Calculated properties

* wurtzite gallium(III) nitride (P63mc, #186), substitutional manganese impurity at the gallium site complexed with a substitutional lithium impurity at the gallium site (MnGa–LiGa), q = -1, point group Cs: PBEsol at r2SCAN's lattice interatomic distance d_Li–N from the defect Li, averaged over 3 adjacent N atoms 2.003 Å